Relaxed structures from a DFT study of these cases:
- an N dangling bond (backed by two Si and one Ga) with S in place of the N near the interface of Si3N4 on the polar faces of GaN
- an N dangling bond (backed by two Si and one Ga) near the interface of Si3N4 on the polar faces of GaN

They can include metastable forms and reference structures, such as a clean host or a free molecule. Learned potentials proposed many of the starting structures, and made any amorphous part.

A periodic cell (Ga75H20N145SSi50), relaxed in r2SCAN:
291
Lattice="11.4786 0 0 -0.4415 11.4701 0 -0.2932 -0.2245 23.9293" pbc="T T T"
H 7.243 10.302 0.022
N 10.159 1.233 0.449
N 0.031 6.629 0.548
N 9.181 4.404 0.689
N 1.686 0.434 0.837
N 6.992 1.968 0.795
N 3.839 2.717 0.84
N 0.761 3.567 0.841
N 6.132 4.983 0.764
N 2.167 8.857 0.823
N 10.538 9.636 0.778
N 4.302 11.095 0.784
N 3.057 5.777 0.859
N 8.303 7.356 0.926
N 5.264 8.079 0.887
N 7.417 10.406 1.011
Ga 8.737 2.5 1.252
Ga 10.134 7.841 1.344
Ga 9.232 10.972 1.313
Ga 6.529 0.276 1.445
Ga 0.403 1.68 1.358
Ga 5.691 3.174 1.405
Ga 10.948 4.875 1.419
Ga 4.752 6.262 1.409
Ga 1.785 7.03 1.36
Ga 0.842 10.183 1.377
Ga 3.372 0.904 1.451
Ga 2.583 4.088 1.463
Ga 7.844 5.561 1.458
Ga 3.916 9.339 1.484
Ga 6.997 8.616 1.553
N 0.357 1.741 3.333
N 8.797 2.505 3.267
N 10.968 4.832 3.337
N 1.695 7.088 3.345
N 10.108 7.846 3.305
N 9.222 10.937 3.292
N 6.533 0.197 3.397
N 3.475 0.949 3.4
N 5.654 3.261 3.365
N 2.572 4.003 3.405
N 7.875 5.548 3.376
N 4.816 6.316 3.379
N 3.91 9.363 3.403
N 0.817 10.122 3.352
N 7.002 8.612 3.457
Ga 1.684 0.45 3.977
Ga 10.093 1.237 3.984
Ga 7.012 1.997 3.952
Ga 3.902 2.735 4.024
Ga 0.804 3.51 3.992
Ga 9.211 4.268 3.977
Ga 6.102 5.029 4.017
Ga 3.026 5.807 3.979
Ga -0.049 6.601 4.008
Ga 8.352 7.333 4.006
Ga 5.228 8.082 4.049
Ga 2.124 8.86 4.011
Ga 10.533 9.646 3.966
Ga 7.456 10.427 3.998
Ga 4.343 11.156 4.047
N 1.693 0.456 5.947
N 10.096 1.224 5.949
N 7.007 1.989 5.921
N 0.813 3.511 5.947
N 9.218 4.275 5.926
N 3.025 5.803 5.943
N 8.345 7.338 5.944
N 10.534 9.643 5.926
N 7.454 10.412 5.949
N 3.905 2.742 5.975
N 6.117 5.031 5.959
N -0.06 6.577 5.953
N 5.225 8.092 5.981
N 2.136 8.871 5.959
N 4.342 11.157 5.99
Ga 6.558 0.211 6.582
Ga 3.449 0.964 6.616
Ga 0.388 1.731 6.607
Ga 8.762 2.495 6.572
Ga 5.676 3.243 6.591
Ga 2.58 4.023 6.596
Ga 10.982 4.785 6.585
Ga 7.887 5.549 6.559
Ga 4.786 6.297 6.596
Ga 1.716 7.084 6.588
Ga 10.106 7.868 6.582
Ga 7.004 8.616 6.557
Ga 3.897 9.369 6.605
Ga 0.819 10.15 6.601
Ga 9.219 10.908 6.593
N 6.543 0.2 8.54
N 8.755 2.501 8.521
N 5.672 3.235 8.544
N 10.994 4.783 8.538
N 7.884 5.56 8.497
N 4.791 6.284 8.543
N 1.722 7.087 8.531
N 10.113 7.885 8.526
N 6.997 8.611 8.496
N 3.899 9.355 8.546
N 3.45 0.966 8.573
N 0.405 1.728 8.577
N 2.583 4.018 8.554
N 0.837 10.148 8.567
N 9.22 10.904 8.555
Ga 10.096 1.243 9.147
Ga 9.208 4.297 9.133
Ga -0.048 6.591 9.133
Ga 8.338 7.349 9.11
Ga 5.237 8.078 9.134
Ga 7.427 10.386 9.134
Ga 6.999 1.975 9.188
Ga 3.901 2.75 9.213
Ga 0.839 3.513 9.235
Ga 6.134 5.016 9.156
Ga 3.017 5.799 9.197
Ga 2.142 8.857 9.22
Ga 10.57 9.654 9.225
Ga 4.322 11.14 9.171
Ga 1.712 0.439 9.276
N 8.349 7.372 11.026
N 10.082 1.258 11.079
N 9.201 4.33 11.06
N 6.148 4.984 11.108
N 3.009 5.8 11.143
N -0.051 6.624 11.053
N 5.247 8.043 11.071
N 7.409 10.377 11.089
N 4.284 11.094 11.11
N 7.001 1.953 11.162
N 3.901 2.757 11.172
N 0.834 3.527 11.231
N 2.153 8.832 11.18
N 10.595 9.703 11.229
N 1.726 0.425 11.27
Ga 9.168 10.954 11.619
Ga 6.491 0.147 11.723
Ga 8.783 2.548 11.716
Ga 10.965 4.863 11.657
Ga 7.877 5.622 11.721
Ga 4.801 6.25 11.704
Ga 10.1 7.886 11.717
Ga 7.001 8.581 11.693
Ga 0.355 1.714 11.842
Ga 5.676 3.218 11.775
Ga 1.68 7.049 11.819
Ga 3.938 9.279 11.753
Ga 3.502 0.966 11.851
Ga 2.604 4.053 11.924
Ga 0.935 10.099 12.013
H 0.193 1.544 13.376
N 6.03 -0.021 13.547
H 3.819 1.166 13.462
N 8.925 2.976 13.57
N 10.798 5.209 13.591
N 8.086 5.8 13.639
N 5.006 6.1 13.6
N 10.004 7.83 13.617
N 6.974 8.286 13.586
N 1.405 7.133 13.741
N 4.056 8.679 13.747
N 2.94 4.27 13.8
N 5.56 3.139 13.857
S 8.819 11.244 13.915
H -0.017 4.54 14.017
N 1.557 9.823 13.985
H 6.532 3.369 14.094
Si 9.154 4.6 14.089
Si 8.406 7.449 14.15
H 4.265 9.618 14.122
Si 5.494 7.605 14.196
Si -0.215 6.851 14.267
Si 4.546 4.649 14.354
Si 5.489 1.321 14.547
H 0.432 2.648 14.472
Si 2.382 8.343 14.491
Si 6.852 11.158 14.648
Si 8.782 1.805 14.798
N 0.538 3.4 15.158
N 7.202 1.365 15.273
Si 2.164 3.9 15.27
Si 0.891 10.6 15.295
N 1.484 0.818 15.518
N 3.357 2.724 15.848
N 9.202 4.331 15.755
N 10.702 10.608 15.781
N 4.61 0.434 15.921
N 5.697 7.628 15.91
N 8.474 7.891 15.859
N 6.512 10.156 15.948
N 10.069 1.851 15.979
N -0.386 6.806 16.021
N 4.698 4.82 16.086
Si 10.617 3.467 16.197
N 2.806 8.041 16.179
Si -0.141 0.777 16.32
Si 2.983 1.168 16.298
H 9.021 5.108 16.379
N 1.946 5.252 16.398
Si 7.028 8.586 16.452
Si 9.812 7.615 16.908
Si 4.377 7.911 16.905
N 1.349 10.067 16.948
Si 5.232 10.851 16.949
Si 4.525 3.329 16.983
H 6.396 2.032 17.056
Si 3.441 5.386 17.204
Si 0.499 5.762 17.16
Si -0.302 10.202 17.376
N 11.072 4.223 17.629
Si 2.53 9.152 17.64
N 4.257 9.545 17.574
N 5.682 2.346 17.72
H 6.811 6.049 17.841
N 2.578 1.358 17.945
N 10.345 8.911 17.985
N -0.128 0.326 18.06
N 9.396 6.451 18.091
N 4.059 6.686 18.107
N 6.848 0.112 18.182
N 3.489 3.996 18.2
N 7.096 8.761 18.164
H 2.03 0.62 18.361
N 0.612 6.742 18.602
H 8.73 2.143 18.702
Si 7.929 5.997 18.797
Si 2.66 2.734 18.948
Si 7.372 10.356 18.891
Si 10.061 3.887 19.068
Si 5.914 1.27 19.156
N 9.64 2.208 19.153
N 8.353 4.429 19.334
Si 10.566 6.517 19.378
N 2.106 8.839 19.366
Si 10.358 0.685 19.45
N 8.974 10.668 19.526
Si 6.5 8.12 19.728
Si 10.11 9.293 19.676
Si 4.274 6.27 19.832
N 4.971 -0.066 19.958
N 1.285 3.025 19.976
Si 1.605 7.259 19.963
N 3.799 2.304 20.135
N 10.922 4.983 20.09
N 5.427 4.898 20.17
N 2.566 5.851 20.287
N 7.497 6.856 20.256
N 9.898 7.764 20.339
N 4.893 7.916 20.281
N 6.634 9.75 20.326
N 6.397 2.473 20.367
Si 7.112 4.039 20.436
N 2.14 0.314 20.523
Si 1.118 4.651 20.623
N -0.03 9.883 20.636
Si 1.716 10.059 20.608
Si 3.772 0.742 20.802
Si 4.893 3.366 20.76
Si 4.779 9.733 20.812
Si 1.127 1.594 21.066
H -0.385 10.7 21.148
N 10.988 0.929 21.16
Si 8.69 7.365 21.482
H 0.169 8.23 21.54
N 0.706 7.363 21.58
N 3.138 9.872 21.693
Si 7.258 10.093 21.924
N 8.36 0.284 22.158
N 7.363 4.299 22.175
N 0.77 4.827 22.332
N 8.2 8.742 22.33
N 4.518 3.638 22.418
N 9.542 6.023 22.375
N 5.53 10.147 22.412
H 7.56 0.82 22.515
N 4.079 0.94 22.478
Si 9.801 1.257 22.512
N 1.676 2.301 22.546
N 10.119 3.032 22.527
H 5.498 6.121 22.565
Si -0.167 6.234 22.657
Si 8.967 4.393 22.841
Si 5.788 4.723 22.944
Si 3.428 2.407 23.049
Si 0.379 3.35 23.049
Si 4.051 10.829 22.965
H 1.933 8.629 23.731
H 10.171 9.395 23.686
H 7.955 7.286 23.845
H 5.01 7.909 23.797

A periodic cell (Ga75H20N145SSi50), relaxed in r2SCAN:
291
Lattice="11.4786 0 0 -0.4415 11.4701 0 -0.2932 -0.2245 23.9293" pbc="T T T"
H 7.246 10.297 0.021
N 10.16 1.232 0.448
N 0.031 6.628 0.547
N 9.181 4.402 0.688
N 1.687 0.432 0.834
N 6.993 1.966 0.792
N 3.839 2.716 0.841
N 0.761 3.566 0.839
N 6.132 4.982 0.765
N 2.168 8.855 0.822
N 10.54 9.634 0.776
N 4.303 11.093 0.783
N 3.058 5.775 0.857
N 8.304 7.354 0.926
N 5.265 8.078 0.887
N 7.418 10.403 1.01
Ga 8.737 2.498 1.253
Ga 10.134 7.839 1.345
Ga 9.233 10.97 1.314
Ga 6.53 0.274 1.444
Ga 0.405 1.678 1.358
Ga 5.692 3.171 1.406
Ga 10.948 4.873 1.419
Ga 4.751 6.261 1.411
Ga 1.785 7.028 1.36
Ga 0.844 10.182 1.377
Ga 3.372 0.903 1.452
Ga 2.584 4.087 1.465
Ga 7.845 5.56 1.459
Ga 3.917 9.337 1.484
Ga 6.997 8.613 1.554
N 0.359 1.739 3.332
N 8.798 2.502 3.265
N 10.969 4.829 3.336
N 1.696 7.086 3.344
N 10.109 7.843 3.304
N 9.223 10.934 3.291
N 6.535 0.195 3.395
N 3.477 0.947 3.398
N 5.655 3.259 3.365
N 2.573 4.001 3.405
N 7.876 5.546 3.376
N 4.816 6.314 3.379
N 3.912 9.361 3.402
N 0.819 10.12 3.351
N 7.003 8.609 3.457
Ga 1.686 0.447 3.978
Ga 10.094 1.234 3.984
Ga 7.013 1.995 3.953
Ga 3.903 2.732 4.025
Ga 0.806 3.508 3.993
Ga 9.213 4.265 3.977
Ga 6.104 5.027 4.017
Ga 3.027 5.805 3.981
Ga -0.047 6.598 4.009
Ga 8.354 7.331 4.008
Ga 2.126 8.858 4.013
Ga 10.535 9.643 3.966
Ga 7.457 10.424 3.997
Ga 4.344 11.154 4.047
Ga 5.229 8.08 4.05
N 1.696 0.453 5.947
N 10.098 1.22 5.945
N 7.009 1.986 5.92
N 0.814 3.508 5.946
N 9.22 4.272 5.925
N 3.026 5.801 5.944
N 8.348 7.335 5.945
N 10.536 9.639 5.924
N 7.455 10.409 5.946
N 3.906 2.738 5.975
N 6.119 5.029 5.958
N -0.058 6.574 5.954
N 5.227 8.09 5.982
N 2.138 8.868 5.96
N 4.343 11.154 5.988
Ga 6.559 0.207 6.581
Ga 3.452 0.959 6.619
Ga 0.39 1.727 6.607
Ga 8.765 2.491 6.573
Ga 5.678 3.24 6.59
Ga 2.582 4.02 6.595
Ga 10.983 4.782 6.586
Ga 7.889 5.546 6.56
Ga 4.788 6.295 6.596
Ga 1.717 7.081 6.59
Ga 10.108 7.866 6.585
Ga 7.007 8.614 6.558
Ga 3.9 9.368 6.609
Ga 0.82 10.147 6.603
Ga 9.221 10.904 6.59
N 6.545 0.196 8.535
N 8.761 2.496 8.52
N 5.673 3.234 8.542
N 10.996 4.78 8.539
N 7.887 5.556 8.498
N 4.794 6.282 8.543
N 1.724 7.084 8.533
N 10.117 7.882 8.529
N 7 8.607 8.495
N 3.901 9.355 8.55
N 9.222 10.898 8.546
N 3.455 0.96 8.577
N 0.409 1.722 8.574
N 2.584 4.015 8.553
N 0.838 10.145 8.568
Ga 10.1 1.23 9.148
Ga 9.209 4.291 9.135
Ga -0.045 6.588 9.135
Ga 8.341 7.346 9.111
Ga 5.241 8.076 9.134
Ga 7.431 10.386 9.136
Ga 7.001 1.971 9.18
Ga 3.903 2.746 9.211
Ga 0.84 3.507 9.231
Ga 6.136 5.014 9.155
Ga 3.02 5.795 9.196
Ga 2.144 8.855 9.221
Ga 10.568 9.655 9.231
Ga 4.33 11.138 9.183
Ga 1.715 0.434 9.277
N 8.353 7.367 11.028
N 10.091 1.236 11.07
N 7 1.953 11.145
N 9.202 4.322 11.065
N 6.15 4.985 11.11
N 3.013 5.796 11.143
N -0.047 6.614 11.059
N 5.25 8.04 11.069
N 7.405 10.375 11.079
N 4.296 11.092 11.128
N 3.901 2.753 11.169
N 0.836 3.522 11.227
N 2.156 8.827 11.182
N 10.595 9.699 11.226
N 1.731 0.42 11.27
Ga 10.968 4.852 11.646
Ga 6.506 0.151 11.735
Ga 8.788 2.51 11.703
Ga 7.878 5.62 11.721
Ga 4.803 6.252 11.703
Ga 10.105 7.887 11.713
Ga 7.005 8.586 11.691
Ga 9.154 10.941 11.679
Ga 0.352 1.705 11.839
Ga 5.677 3.214 11.762
Ga 1.686 7.045 11.819
Ga 3.942 9.277 11.751
Ga 3.505 0.961 11.856
Ga 2.605 4.047 11.916
Ga 0.932 10.094 12.007
H 0.22 1.571 13.376
H 3.824 1.163 13.464
N 8.918 2.975 13.521
N 6.113 0.07 13.573
N 10.807 5.198 13.617
N 5.002 6.109 13.602
N 10.016 7.817 13.61
N 6.982 8.267 13.573
N 8.096 5.802 13.664
N 1.415 7.127 13.746
N 4.07 8.689 13.745
N 5.546 3.161 13.846
N 2.932 4.278 13.797
S 8.878 11.208 13.91
H -0.003 4.525 14.023
Si 9.17 4.591 14.021
N 1.571 9.814 13.986
H 6.518 3.406 14.057
H 4.276 9.624 14.131
Si 8.417 7.464 14.151
Si 5.507 7.614 14.19
Si 4.537 4.661 14.347
Si -0.207 6.855 14.269
H 0.443 2.626 14.474
Si 2.398 8.339 14.489
Si 5.497 1.357 14.562
Si 6.962 11.275 14.665
Si 8.694 2.202 15.035
N 0.546 3.386 15.157
Si 2.171 3.904 15.267
Si 0.906 10.578 15.302
N 7.201 1.466 15.351
N 1.478 0.8 15.521
N 9.088 4.032 15.689
N 3.352 2.723 15.845
N 10.724 10.552 15.802
N 4.613 0.446 15.921
N 5.718 7.657 15.902
N 8.482 7.911 15.855
N 6.549 10.216 15.931
N 10.091 1.815 16.028
N -0.405 6.79 16.017
N 4.689 4.824 16.084
Si 10.681 3.403 16.227
N 2.825 8.032 16.178
Si -0.147 0.719 16.32
Si 2.977 1.165 16.297
H 8.629 4.617 16.381
N 1.936 5.251 16.398
Si 7.044 8.637 16.431
Si 9.802 7.611 16.91
Si 4.399 7.914 16.899
Si 5.249 10.866 16.932
Si 4.513 3.333 16.986
N 1.381 10.064 16.959
H 6.371 2.027 17.06
Si 3.435 5.396 17.203
Si 0.493 5.773 17.156
Si -0.268 10.173 17.398
N 11.037 4.252 17.612
Si 2.56 9.148 17.646
N 4.281 9.55 17.565
N 5.669 2.355 17.731
H 6.814 6.046 17.834
N 2.57 1.365 17.943
N 10.36 8.892 18
N -0.112 0.3 18.07
N 9.393 6.448 18.093
N 4.069 6.691 18.105
N 6.852 0.127 18.188
N 3.478 4.004 18.199
N 7.101 8.778 18.152
H 2.018 0.63 18.357
N 0.614 6.738 18.603
H 8.704 2.138 18.794
Si 7.928 6.002 18.797
Si 2.656 2.737 18.948
Si 7.373 10.366 18.891
N 9.654 2.206 19.148
Si 10.051 3.889 19.075
Si 5.908 1.272 19.16
N 8.343 4.423 19.325
Si 10.563 6.523 19.377
N 2.116 8.836 19.369
Si 10.369 0.676 19.451
N 8.976 10.668 19.53
Si 6.502 8.13 19.716
Si 10.109 9.291 19.682
Si 4.278 6.274 19.831
N 4.967 -0.065 19.958
N 1.275 3.025 19.97
Si 1.608 7.258 19.964
N 3.793 2.309 20.138
N 10.919 4.984 20.084
N 5.426 4.898 20.169
N 2.569 5.852 20.286
N 7.492 6.86 20.25
N 9.895 7.763 20.346
N 4.896 7.921 20.276
N 6.634 9.755 20.323
N 6.393 2.474 20.371
Si 7.104 4.043 20.438
N 2.139 0.313 20.522
Si 1.116 4.651 20.622
N -0.026 9.878 20.639
Si 1.719 10.057 20.609
Si 3.769 0.744 20.803
Si 4.889 3.367 20.762
Si 4.779 9.735 20.812
Si 1.127 1.592 21.067
N 10.99 0.923 21.164
H -0.38 10.695 21.154
Si 8.685 7.364 21.485
H 0.172 8.229 21.538
N 0.706 7.36 21.577
N 3.139 9.872 21.695
Si 7.257 10.094 21.922
N 8.361 0.284 22.156
N 7.362 4.302 22.174
N 0.767 4.826 22.329
N 8.195 8.742 22.329
N 4.516 3.64 22.42
N 9.54 6.02 22.374
N 5.53 10.149 22.411
H 7.562 0.819 22.522
N 4.079 0.941 22.478
Si 9.802 1.254 22.514
N 1.677 2.303 22.543
N 10.118 3.03 22.525
H 5.497 6.121 22.565
Si -0.169 6.234 22.657
Si 8.966 4.391 22.843
Si 5.787 4.724 22.947
Si 0.378 3.349 23.049
Si 4.052 10.829 22.965
Si 3.428 2.407 23.05
H 1.934 8.627 23.73
H 10.174 9.394 23.685
H 7.955 7.283 23.845
H 5.01 7.906 23.796

A periodic cell (Ga75H20N145SSi50, charge +1, net moment 1 μB), relaxed in r2SCAN:
291
Lattice="11.4786 0 0 -0.4415 11.4701 0 -0.2932 -0.2245 23.9293" pbc="T T T"
H 7.239 10.301 0.018
N 10.159 1.232 0.446
N 0.029 6.63 0.545
N 9.179 4.403 0.686
N 6.99 1.968 0.786
N 3.838 2.719 0.839
N 0.757 3.569 0.839
N 6.13 4.984 0.761
N 2.169 8.858 0.813
N 10.537 9.636 0.768
N 4.301 11.096 0.781
N 1.684 0.444 0.888
N 3.052 5.777 0.904
N 8.3 7.355 0.921
N 5.262 8.081 0.88
N 7.415 10.405 1.006
Ga 8.732 2.501 1.253
Ga 10.126 7.841 1.342
Ga 9.229 10.971 1.312
Ga 6.532 0.277 1.445
Ga 0.379 1.697 1.369
Ga 5.696 3.175 1.408
Ga 10.942 4.878 1.421
Ga 4.771 6.268 1.413
Ga 1.765 7.044 1.367
Ga 0.835 10.166 1.375
Ga 3.396 0.91 1.461
Ga 2.573 4.065 1.472
Ga 7.846 5.562 1.459
Ga 3.918 9.34 1.483
Ga 6.997 8.616 1.552
N 0.357 1.741 3.333
N 8.796 2.503 3.263
N 10.967 4.83 3.335
N 1.695 7.088 3.34
N 10.108 7.844 3.3
N 0.819 10.123 3.341
N 9.222 10.935 3.287
N 6.534 0.197 3.393
N 3.475 0.949 3.399
N 5.654 3.26 3.363
N 2.571 4.003 3.405
N 7.874 5.547 3.374
N 4.812 6.314 3.373
N 3.91 9.362 3.398
N 7.001 8.609 3.453
Ga 1.685 0.449 3.984
Ga 10.088 1.234 3.986
Ga 7.013 1.995 3.956
Ga 3.905 2.734 4.03
Ga 0.801 3.511 3.998
Ga 9.21 4.266 3.979
Ga 6.104 5.027 4.018
Ga 3.025 5.807 3.987
Ga -0.053 6.599 4.011
Ga 8.351 7.332 4.007
Ga 2.128 8.861 4.014
Ga 10.531 9.644 3.965
Ga 7.456 10.424 3.997
Ga 4.347 11.153 4.049
Ga 5.229 8.083 4.05
N 1.696 0.452 5.946
N 10.098 1.221 5.944
N 7.008 1.987 5.92
N 0.814 3.507 5.947
N 9.219 4.272 5.924
N 3.025 5.801 5.944
N 8.347 7.335 5.943
N 10.537 9.639 5.92
N 7.455 10.408 5.944
N 3.905 2.738 5.976
N 6.117 5.029 5.956
N -0.058 6.574 5.951
N 5.225 8.089 5.979
N 2.137 8.868 5.956
N 4.342 11.154 5.987
Ga 6.559 0.207 6.582
Ga 3.451 0.959 6.621
Ga 0.388 1.726 6.609
Ga 8.765 2.491 6.574
Ga 5.677 3.241 6.592
Ga 2.581 4.02 6.599
Ga 10.981 4.783 6.587
Ga 7.888 5.547 6.561
Ga 4.788 6.295 6.598
Ga 1.716 7.082 6.591
Ga 10.107 7.866 6.583
Ga 7.007 8.614 6.557
Ga 3.899 9.367 6.609
Ga 0.819 10.146 6.604
Ga 9.22 10.904 6.59
N 6.544 0.195 8.535
N 8.761 2.494 8.521
N 5.672 3.233 8.543
N 10.995 4.779 8.538
N 7.886 5.554 8.497
N 4.793 6.281 8.543
N 1.724 7.082 8.532
N 10.116 7.88 8.526
N 7 8.606 8.493
N 3.901 9.354 8.549
N 9.222 10.896 8.544
N 3.455 0.959 8.577
N 0.408 1.721 8.575
N 2.584 4.014 8.555
N 0.839 10.144 8.567
Ga 10.099 1.228 9.149
Ga 9.208 4.29 9.134
Ga -0.046 6.587 9.134
Ga 8.341 7.345 9.11
Ga 5.241 8.075 9.134
Ga 7.432 10.384 9.133
Ga 7.001 1.969 9.179
Ga 3.903 2.744 9.21
Ga 0.839 3.506 9.231
Ga 6.136 5.013 9.155
Ga 3.02 5.795 9.196
Ga 2.144 8.854 9.219
Ga 10.568 9.653 9.228
Ga 4.331 11.137 9.181
Ga 1.715 0.433 9.277
N 8.353 7.365 11.027
N 10.092 1.234 11.074
N 7 1.95 11.145
N 9.202 4.319 11.066
N 6.15 4.983 11.112
N 3.014 5.793 11.146
N -0.046 6.612 11.059
N 5.25 8.038 11.069
N 7.407 10.372 11.076
N 4.297 11.09 11.128
N 3.901 2.75 11.173
N 0.837 3.521 11.229
N 2.157 8.824 11.181
N 10.596 9.695 11.223
N 1.731 0.419 11.272
Ga 10.967 4.85 11.643
Ga 6.509 0.147 11.729
Ga 8.788 2.508 11.704
Ga 7.879 5.619 11.718
Ga 4.805 6.25 11.7
Ga 10.104 7.885 11.71
Ga 7.006 8.585 11.688
Ga 3.943 9.275 11.747
Ga 9.156 10.936 11.675
Ga 0.352 1.702 11.841
Ga 5.679 3.212 11.757
Ga 1.685 7.044 11.815
Ga 3.506 0.956 11.856
Ga 2.606 4.043 11.906
Ga 0.93 10.091 11.999
H 0.228 1.577 13.381
H 3.834 1.158 13.464
N 8.912 2.974 13.524
N 6.127 0.065 13.57
N 10.803 5.197 13.616
N 5.001 6.108 13.605
N 10.016 7.814 13.609
N 6.981 8.266 13.573
N 8.093 5.801 13.664
N 1.419 7.117 13.747
N 4.069 8.686 13.745
N 2.942 4.278 13.806
N 5.551 3.157 13.853
S 8.89 11.188 13.91
H -0.008 4.522 14.02
Si 9.168 4.59 14.019
N 1.565 9.804 13.985
H 6.527 3.401 14.053
H 4.275 9.622 14.13
Si 8.416 7.464 14.151
Si 5.507 7.617 14.191
Si -0.209 6.85 14.269
Si 4.558 4.657 14.357
H 0.445 2.633 14.474
Si 2.4 8.335 14.489
Si 5.513 1.351 14.555
Si 6.974 11.268 14.664
Si 8.693 2.211 15.042
N 0.545 3.393 15.159
Si 2.162 3.918 15.282
Si 0.904 10.573 15.299
N 7.207 1.459 15.351
N 1.48 0.797 15.518
N 9.086 4.035 15.692
N 3.34 2.739 15.85
N 10.722 10.555 15.799
N 4.617 0.457 15.914
N 5.719 7.656 15.903
N 8.483 7.91 15.856
N 6.551 10.213 15.93
N 10.092 1.818 16.027
N -0.404 6.79 16.018
N 4.699 4.824 16.091
Si 10.679 3.407 16.231
N 2.827 8.03 16.179
Si -0.147 0.721 16.318
Si 2.981 1.166 16.286
H 8.625 4.621 16.381
N 1.94 5.261 16.404
Si 7.045 8.634 16.433
Si 9.802 7.609 16.911
Si 4.401 7.917 16.901
Si 5.252 10.87 16.93
Si 4.519 3.336 16.992
N 1.377 10.062 16.955
H 6.373 2.027 17.061
Si 3.44 5.4 17.209
Si 0.492 5.778 17.16
Si -0.271 10.173 17.396
N 11.041 4.253 17.616
Si 2.557 9.149 17.646
N 4.278 9.556 17.558
N 5.668 2.351 17.731
H 6.817 6.043 17.836
N 2.57 1.369 17.935
N 10.359 8.892 17.999
N -0.109 0.302 18.068
N 9.396 6.447 18.095
N 4.073 6.694 18.108
N 6.852 0.126 18.187
N 3.479 4.004 18.201
N 7.1 8.777 18.154
H 1.98 0.647 18.324
N 0.615 6.74 18.606
H 8.707 2.14 18.793
Si 7.93 6.001 18.799
Si 2.658 2.735 18.949
Si 7.374 10.365 18.89
N 9.657 2.207 19.148
Si 10.054 3.89 19.079
Si 5.909 1.269 19.163
N 8.347 4.424 19.329
Si 10.369 0.675 19.448
Si 10.565 6.524 19.38
N 2.119 8.837 19.367
N 8.977 10.668 19.527
Si 6.504 8.13 19.718
Si 10.11 9.291 19.682
Si 4.282 6.277 19.834
N 4.97 -0.067 19.959
N 1.281 3.025 19.976
Si 1.611 7.26 19.964
N 3.797 2.305 20.134
N 10.927 4.984 20.089
N 5.427 4.899 20.17
N 2.572 5.852 20.287
N 7.494 6.859 20.252
N 9.898 7.763 20.349
N 4.898 7.922 20.279
N 6.636 9.755 20.324
N 6.394 2.475 20.372
Si 7.106 4.042 20.438
N 2.139 0.313 20.518
Si 1.124 4.653 20.623
N -0.025 9.877 20.639
Si 1.72 10.057 20.605
Si 3.77 0.741 20.8
Si 4.89 3.367 20.76
Si 4.782 9.733 20.813
Si 1.125 1.588 21.065
N 10.99 0.922 21.163
H -0.38 10.694 21.152
Si 8.686 7.366 21.485
H 0.175 8.229 21.54
N 0.709 7.36 21.579
N 3.139 9.873 21.695
Si 7.26 10.094 21.922
N 8.36 0.286 22.156
N 7.361 4.302 22.174
N 0.778 4.825 22.334
N 8.199 8.743 22.331
N 4.51 3.643 22.418
N 9.542 6.019 22.373
N 5.532 10.147 22.412
H 7.561 0.819 22.523
N 4.077 0.94 22.477
Si 9.8 1.255 22.509
N 10.119 3.032 22.524
N 1.67 2.288 22.552
H 5.492 6.122 22.564
Si -0.168 6.234 22.655
Si 8.965 4.392 22.842
Si 5.787 4.725 22.942
Si 3.43 2.406 23.047
Si 0.372 3.347 23.046
Si 4.055 10.828 22.962
H 1.935 8.625 23.72
H 10.162 9.392 23.676
H 7.949 7.286 23.84
H 5.012 7.912 23.79
